| Crystal | Space group | System | Method | Remark | Result |
|---|---|---|---|---|---|
| D022 TaPd3 | I4/mmm | [100] axis strained uniaxially by +3.6% | EAM (force field) | without LO-TO splitting | highest zone-center phonon 193 cm⁻¹ |
| Sc5C | R-3m | - | r²SCAN | - | elastic constant C33 130.9 GPa; elastic constant C44 17.74 GPa; Poisson's ratio (Hill average) 0.302; longitudinal speed of sound in a polycrystal 5.947 km/s; transverse speed of sound in a polycrystal 3.168 km/s; elastic Debye temperature 378.5 K |
| FeGaSn | F-43m | - | HSEsol | not the ground state; doubtful | lowest optical phonon at the zone centre (negative if imaginary) 159.7 cm⁻¹ |
| MgHfNiPd | Cmm2 | - | HSE | - | volume 16.5 Å³ per atom |
| chalcopyrite CuInS2 | I-42d | - | r²SCAN | - | lowest optical phonon at the zone centre (negative if imaginary) 71.98 cm⁻¹ |
| ordered GaTe0.125Se0.875 | P3m1 | [11-20] axis strained uniaxially by -1.5% | GLLB-SC | - | calculated band gap 1.05 eV |
| Rb4Li2BiSb | Amm2 | - | BEEF-vdW | - | volume 42.7 Å³ per atom |
| SrSnS2 | P4/mmm | - | optB88-vdW | - | lowest optical phonon at the zone centre (negative if imaginary) -93.22 cm⁻¹ |
| Cs2PdCuCl6 | I4/mmm | - | LDA | - | density of states within about 0.4 eV of the Fermi level 0.360 states/eV per atom |
| LiTeF6 | Fm-3m | - | r²SCAN | - | volume 15.6 Å³ per atom |
| In2GaAs2Sb | Cm | - | PET-OMAD-S (machine-learned potential) | - | elastic Debye temperature 230.8 K |
| TiSiC2 | Cm | - | AM05 | doubtful: it includes the strain energy of another functional's geometry | formation energy -0.05 eV per atom |
| NaHf2N3 | P-3m1 | (0001) in-plane biaxial strain of -0.5% | HSE | - | calculated smallest direct gap 3.761 eV; energy relative to the unstrained cell 0.995 meV/atom; mean in-plane stress, positive in tension -2.550 GPa |
| Li2In2TeSe3 | C2 | - | GGA-PBEsol | - | bulk modulus 31 GPa |
| Ba2Sr2ZnCd | Amm2 | - | HSE | - | calculated band gap 0.00 eV |
| KTlSe2 | I4/mcm | - | GGA-PBEsol | doubtful | static dielectric constant 13.2 |
| NbAl | Cm | - | r²SCAN | - | formation energy -0.30 eV per atom |
| AgCuZnAl | P4mm | - | MS-PBEl | - | calculated band gap 0.00 eV |
| In4GaP5 | I-4 | -4.5% uniaxial strain along [100] | MACE-MPA-0 (machine-learned potential) | - | lowest optical phonon at the zone centre (negative if imaginary) 72.82 cm⁻¹ |
| Y3SbTe2 | Immm | - | GGA-PBEsol | without LO-TO splitting | highest zone-center phonon 186 cm⁻¹ |
| RhCu | P4/nmm | - | GGA-PBEsol | - | density of states within about 0.2 eV of the Fermi level 1.001 states/eV per atom; mean Fermi velocity 2.873 10⁵ m/s; shear modulus (Hill average) 93.09 GPa; Young's modulus (Hill average) 244.0 GPa; elastic constant C11 348.8 GPa; elastic constant C12 141.6 GPa |
| TaCo2Cu | P4/mmm | - | SG4 | - | volume 12.0 Å³ per atom |
| BaTiN2 | I-42d | - | r²SCAN | - | calculated smallest direct gap 2.207 eV |
| HfTa2V3C6 | P4mm | - | HSE | doubtful: it includes the strain energy of another functional's geometry | formation energy -0.58 eV per atom |